Simulation summary

Crystal & Space group & Theory & Imaginary dielectric function ε_2 (interband only) at 0.5 eV & Imaginary dielectric function ε_2 (interband only) at 0.75 eV & Imaginary dielectric function ε_2 (interband only) at 1 eV & Imaginary dielectric function ε_2 (interband only) at 1.25 eV & Imaginary dielectric function ε_2 (interband only) at 1.5 eV & Imaginary dielectric function ε_2 (interband only) at 2 eV \\
\hline
hexagonal AuZn3 & No. 194 & r²SCAN & 60 & 30 & 16 & 11 & 10 & 29 \\
Sr2Ag4Zn3Sn & P-4m2 & r²SCAN & 88 & 54 & 36 & 37 & 29 & 12 \\